DFT results

formula  system  functional  remark  result
non-crystalline In–Ga–Zn oxide with [In]:[Ga]:[Zn] = 1:4:1  Ga atom (bonded to 4 O at 1.83 to 1.95 Å), quenched sample no. 2, free of defects  r2SCAN with semicore states  such values missed their lab check; a learned potential made the glass; the sign means little, as η is near 1  ⁷¹Ga quadrupole coupling C_Q (eQV_zz/h) 18.4 MHz
hydroxylated m-ZrO2(-111) slab with 4.5 bridge-bonded OH per nm² of surface  C atom (bonded to 2 H, O and C) of intact adsorbed EtOH, at a coverage of 0.75/nm²  r2SCAN on r2SCAN+rVV10 geometries  a bond of the surface opens  Bader charge on C in the ground state 0.47 e; C Bader charge (core-hole state, incl. hole charge) -0.60 e; adsorbate's uptake of Bader electrons in response to core ionisation (overstates the charge transfer) 0.16
amorphous InGaZnO4 of low density (5.53 g/cm³)  O atom (bonded to 1 In and 2 Ga at 1.81 to 2.15 Å), defect-free, quenched sample 7  r2SCAN with semicore states  such values missed their lab check; a learned potential made the glass  ¹⁷O QCC (C_Q) 5.49 MHz
an interstitial O2 molecule in amorphous In-Ga-Zn oxide (In:Ga:Zn = 2:1:3)  charge -2, as a peroxide ion, with O bonded to Zn at 1.93 Å, In at 2.27 Å, and O bonded to Ga at 1.96 Å, Zn at 2.03 Å  DFT-r2SCAN  a learned potential made the glass; in a larger cell the conduction band may take its electrons  length of the O-O bond 1.471 angstrom; highest local vibrational mode frequency of the defect (harmonic, frozen host) 884 1/cm; mean Bader charge on those oxygen atoms -0.72 e
substitutional N on the S sublattice next to an adjacent V_S in the same S sublayer of unsupported monolayer 2H-MoS2  -  DFT-HSE06  not checked against measurements  E_f (q = 0) relative to N2 gas and α-S 5.07 eV
substrate-free HfO2 film with a thickness of 6 cation layers, cut parallel to the (001) plane of the polar Pca21 crystal  polar axis c, 1×2 cell, with 2 × (OH⁻ added on the positive face and H⁺ added on the negative face), doped with 1 Y for Hf and 1 interstitial H per 52 Å² cell, dopants in the outermost cation layer at the polarization's positive face  r2SCAN+rVV10  not checked against measurements; sensitive to the arrangement of H; the k-mesh can miss a band edge  ionization energy (IE) of the surface toward which the polarization points 6.29 eV; IP (P⁻ surface) 5.77 eV; electron affinity of the positive polar surface 2.17 eV; E_ea (negatively polarised face) 1.65 eV; computed band gap E_g (counting any surface states) 4.13 eV
La-doped wurtzite GaN with La on 33.3% of cation sites  (0001) film, -1% epitaxial strain, one Ga32La16N48 SQS supercell  r2SCAN+rVV10  not checked against measurements  kt² 1.2 %
N-doped amorphous In-Zn-O (one N_O, In:Zn = 1:1)  former O site (originally 3 × Zn at 1.93/1.95/2.18 Å, 1 × In at 2.05 Å)  HSE06 (relaxed in HSE06)  a learned potential made the glass; not checked against measurements, and a related check on crystals missed; one site in one model  U_eff -0.14 eV
reaction FeOBr⁺(g) → FeO(g) + Br⁺(g)  -  ωB97M-V//ωB97X-D3(BJ)  not checked against measurements; the double hybrid and the other functionals disagree  fragmentation energy at 0 K 4.72 eV
transition state of the gas-phase reaction Hf(CH3O)3Cp + B(OH)(OSiH3)2 → Hf(OB(OSiH3)2)(CH3O)3 + CpH  singlet path; second reactant: a molecular model of boron's hydroxyl; surface modeled: silica  ωB97X-D3(BJ)  another of the model's groups binds in the highest saddle, which may lie too low  bond-forming H···C distance 1.43 angstrom; MBO(H···C) for the bond being formed 0.45
SiH2OH* → SiHOH* + H* on the Si-terminated tetragonal WSi2(112) surface  -  rev-vdW-DF2  -  d(Si–H) at the transition state for the bond being cleaved 1.73 angstrom; imaginary frequency of the transition state (magnitude, rigid slab) 169 1/cm; transition-state net Bader charge of the adsorbate -0.19 e; E_ZPE(TS) − E_ZPE(IS) -0.08 eV
gas-phase dissociative electron attachment e⁻ + ZnCl(dmae) → ZnCl + dmae⁻  dmae: 2-dimethylaminoethoxo  ωB97M-V//ωB97X-D3(BJ)  not checked against measurements  thermochemical threshold at 0 K 2.50 eV
gas-phase dissociative electron attachment e⁻ + BCl(NMe2)2 → B(NMe2)2 + Cl⁻  -  B2GP-PLYP-D3(BJ)//ωB97X-D3(BJ)  not checked against measurements  thermochemical threshold at 0 K 1.65 eV
AlN(10-10), with one OH on each top Al and one H on each top N, after replacing 1.1 OH per nm² by F  periodic surface cell, 0.93 nm² in area  r2SCAN+rVV10  the starting surface has a lower form  ⟨q_Bader⟩ before modification, surface Al sites taking up 1 added F 2.52 e; mean QTAIM (Bader) atomic charge of surface Al in the modified surface, 1 added F attached 2.53 e; mean Al–N back-bond length before modification, for back bonds that stay intact, surface Al bonded to 1 of the added F 1.893 angstrom; average backbond length to N after the modification for surface Al bound to 1 of the added F (intact backbonds only) 1.884 angstrom
B-N bond breaking by OH⁻(aq) in SiBN modeled as a B(OH)2-NHSiH3 cluster  3 additional explicit water molecules, 1 M etchant, associative mechanism  DLPNO-CCSD(T)/CBS//B3LYP-D4 plus ωB97M-V/SMD solvation  this method missed its lab check  free energy of the pre-reaction complex with respect to the isolated reactants at 25 °C 1.3 kJ/mol; G(TS1) − G(separated reactants) for B–O bond formation with H transfer at 25 °C 64.5 kJ/mol; Gibbs free energy of the first intermediate (adduct) relative to the separated reactants at 25 °C 14.5 kJ/mol; Gibbs free energy change from the isolated reactants to the second transition state (hydrogen transfer) at 25 °C 37.9 kJ/mol; ΔG of the second intermediate vs. separated reactants (adduct, 25 °C) 37.0 kJ/mol; Gibbs free energy of TS3 (B-N bond cleavage) relative to the separated reactants at 25 °C 39.6 kJ/mol
SiO2 (amorphous, surface OH: 4.1 nm⁻²)  gain peak (mostly the Si-O stretch of OH bonded to Si; the lower in wavenumber of 2 such) in the infrared difference spectrum (after less before, reacting groups only, field normal to the surface, 20 cm-1 line width) of the step O-SiHCl2* + H2O → O-SiHCl(OH)* + HCl (earlier: SiHCl3 binds at O-H and loses Cl as HCl), computational cell 1.5 nm² in area  r2SCAN+rVV10  not checked against measurements; one small patch, and a learned potential made the glass; the product may have lower forms  gain in integrated IR intensity per cell, taken as that of one line of matching height 4.3 km/mol
single hydrogen atom at an oxygen vacancy site in amorphous In-Ga-Zn oxide, cation ratio In:Ga:Zn = 1:3:2  charge: -1, H–Zn bond: 1.58 Å, H–Ga bond: 1.98 Å, nearest O to H: 2.44 Å  DFT-r2SCAN  a learned potential made the glass; this method's wavenumbers just missed their lab check  maximum harmonic vibrational wavenumber of H 1692 1/cm; Bader charge of H -0.44 e
Ga–P bond cleavage in Ga(OH)2(H2O)-PH2 (a cluster model of GaP) by HF in aqueous solution  no further explicit waters, etchant at 1 mol/L, a path on which the metal first binds the new group  LC-ωPBE-D3(BJ)/SMD//B3LYP-D4  this method missed its lab check; includes the metal's uptake of water; the metal may hold too few waters  free energy of the pre-reaction complex with respect to the isolated reactants at 25 °C -14.3 kJ/mol; G(TS1) − G(separated reactants) for Ga–F bond formation with H transfer at 25 °C 18.7 kJ/mol; ΔG of the first intermediate (bond unbroken, new non-aqua ligand on the metal) vs. separated reactants at 25 °C -37.9 kJ/mol; ΔG‡ of TS2 (2 H transfers) measured from the separated reactants at 25 °C 27.9 kJ/mol; relative free energy of the bond-intact second intermediate bearing a new non-aqua ligand on the metal (25 °C, sum of isolated reactants set to zero) -35.2 kJ/mol; Gibbs free energy of TS3 (Ga-P bond cleavage) relative to the separated reactants at 25 °C -1.0 kJ/mol
SiHMe3 adsorbed on bare β-Ga2O3(010)  coverage 0.73 per nm², reacted: split into SiC3H9 (on O) and H (on Ga), 1 Si-H bond opened  RPBE-D3//r2SCAN+rVV10  not checked against measurements; the surface is metastable, as it has a lower form; other products may be lower  reactive adsorption energy E_ads vs. gas-phase adsorbate (more negative = stronger binding) -2.81 eV
nonpolar o-phase (Pbcn) HfO2 (001) film with 5 layers of metal ions and vacuum on both sides  indices in the a, b, c = 4.9, 5.7, 5.2 Å setting, adsorbate-free  PBEsol on r2SCAN+rVV10 geometries  not checked against measurements  E_surf (mean of both faces) 1.68 J m-2; energy with respect to the bulk monoclinic (P21/c) phase 718.5 meV per cation; E(parent bulk) − E(monoclinic P21/c bulk) 133.1 meV per cation; absolute value of the vacuum-level discontinuity across the film 0.00 eV
MoI4/Mo(321)  -  rev-vdW-DF2  this method missed its lab check on binding energies; some starts fell apart, so it may be short-lived  ΔG_ads (harmonic approximation, 200 °C, 10 Pa) -5.42 eV; ΔG_ads (harmonic approximation, 300 °C, 10 Pa) -5.12 eV; ΔG_ads (harmonic approximation, 400 °C, 10 Pa) -4.83 eV
Si-O bond-breaking step in the wet etch of Si(CH3)3-OSiH3 (cluster model of an organosilicate low-k dielectric) by aqueous HF2⁻ with NH4⁺  3 additional explicit water molecules, 1 M preassociated etchant, direct pathway without adduct formation  LC-ωPBE-D3(BJ)/SMD//B3LYP-D4  this method missed its lab check  ΔG‡(25 °C, largest rise from reactants or any earlier minimum) 77.9 kJ/mol; per-bond log10 TST rate (rate in s⁻¹) for 1 M preassociated etchant at T = 25 °C -0.9
non-crystalline In–Ga–Zn oxide with [In]:[Ga]:[Zn] = 5:1:3  O atom (bonded to 3 In and 1 Zn at 1.86 to 2.23 Å), quenched sample no. 1, free of defects  r2SCAN with semicore states  such values missed their lab check; a learned potential made the glass  ¹⁷O QCC (C_Q) -1.72 MHz
amorphous In-Zn-O with In:Zn = 5:1  O atom (neighbours Zn at 1.95 Å (which has 4 O), In at 2.06 Å (5 O), In at 2.13 Å (6 O)), quenched sample no. 2, free of defects  DFT-r2SCAN  not checked against measurements; a learned potential made the glass  initial-state O 1s core-level binding energy shift relative to the O average in the defect-free film -0.65 eV
reactant complex (RC) for the insertion reaction MoO2F2 + SiCl2 → MoO2(SiCl2F)F in the gas phase  multiplicity = 1  ωB97X-D3(BJ)  -  entropy difference ΔS vs. free reactants (298 K, 1 bar) -167.0 J/(mol K); Mo···Cl separation in the additional bonding contact between the reactants 2.67 angstrom; Mayer bond order for the additional inter-reactant Mo-Cl bond 0.47; O···Si separation in the additional bonding contact between the reactants 1.91 angstrom; Mayer bond order for the additional inter-reactant O-Si bond 0.59; total Hirshfeld charge of the reactant 1 fragment 0.10 e
non-crystalline In–Ga–Zn oxide with [In]:[Ga]:[Zn] = 2:1:1  O atom (bonded to 1 In, 1 Ga and 1 Zn; to 1 In, 1 Ga and 2 Zn without the defect; 1.82 Å from the defect) at an O vacancy (charge +2; the missing O was bonded to 2 In and 2 Zn; nearest metals Zn at 2.2 Å, Zn at 2.4 Å, In at 2.5 Å, In at 2.7 Å and Ga at 2.9 Å)  DFT-r2SCAN  not checked against measurements; a learned potential made the glass; includes a lasting rearrangement of the glass; without the cell's charged background, about 0.2 eV higher per unit of positive charge; with the core hole its sign may differ  initial-state O 1s core-level binding energy shift relative to the O average in the defect-free film -0.03 eV; defect-induced initial-state shift in the O 1s binding energy of the same atom 0.17 eV
gas-phase dissociation Ni(CO)(PMe3) → Ni(CO) + PMe3  -  B2GP-PLYP-D3(BJ)//ωB97X-D3(BJ)  not checked against measurements  dissociation energy at 0 K 2.19 eV
bulk SiGe (F-43m) in which 1.56% of the germanium sites are occupied by antimony (impurity density 3.7×10²⁰ cm⁻³)  atomically ordered alloy, neutral dopants on a regular lattice, r2SCAN cell of the dopant-free crystal, SOC off  TASK on r2SCAN geometries  not checked against measurements  E_c(L) − E_CBM in the undoped host 0.541 eV; Δ(E_L − E_c) of the L conduction valley on doping 0.007 eV
surface reaction cyclo[CH(O)CHCH2CHCHCH](ads) → cyclo[CH(O)CHCHCHCHCH](ads) + H(ads) on Ir(111)  -  rev-vdW-DF2  -  d(C–H) at the transition state for the bond being cleaved 1.60 angstrom; imaginary frequency of the transition state (magnitude, rigid slab) 822 1/cm; transition-state net Bader charge of the adsorbate -0.48 e; E_ZPE(TS) − E_ZPE(IS) -0.17 eV
electron-induced heterolytic cleavage MnBr(CO)4 → Mn(CO)4⁺ + Br⁻ in the gas phase  -  PBE0-D3(BJ)//ωB97X-D3(BJ)  not checked against measurements; a ground state's spin is unsure  thermochemical threshold at 0 K 7.04 eV
gaseous Te(OEt)2⁺  doublet, cation of: diethoxotellurium  ωB97X-D3(BJ)  -  ZPE correction 3.848 eV
HF on the mixed nickel/silicon-terminated NiSi (111) surface  -  optB88-vdW//rev-vdW-DF2  the same calculation in rev-vdW-DF2 missed its lab check on binding energies  ΔG_ads (harmonic approximation, 200 °C, 10 Pa) 0.68 eV; ΔG_ads (harmonic approximation, 300 °C, 10 Pa) 0.86 eV; ΔG_ads (harmonic approximation, 400 °C, 10 Pa) 1.05 eV